DFT results

crystal & functional & remark & dissociation energy at 0 K [eV] \\
\hline
dissociation of gas-phase PtF4⁺ into PtF3⁺ and F & ωB97M-V//ωB97X-D3(BJ) & not checked against measurements; a ground state's spin is unsure & 1.84 \\
gas-phase dissociation SnMe2(NH2)2⁻ → SnMe2(NH2) + NH2⁻ & ωB97M-V//ωB97X-D3(BJ) & not checked against measurements; the ion is at best metastable & 2.16 \\
gas-phase dissociation InMe2Cl⁻ → InMe2 + Cl⁻ & ωB97M-V//ωB97X-D3(BJ) & not checked against measurements & 1.59 \\
reaction ZnBr⁻(g) → Zn(g) + Br⁻(g) & ωB97M-V//ωB97X-D3(BJ) & not checked against measurements & 0.55 \\